Simulation summary

When oxygen atoms inserted at random interstitial positions in Ni2Al3 (P-3m1) (6.0 per 100 lattice sites, begun near sites of Ni, with those atoms pushed between the sites instead) is calculated with r2SCAN on PBEsol geometries (remark: not fully relaxed), the change in energy per interstitial if begun instead on the site that a learned potential chose is 0.87 eV and the per-interstitial energy change if relaxed from the site found by a DFT search instead is 0.73 eV.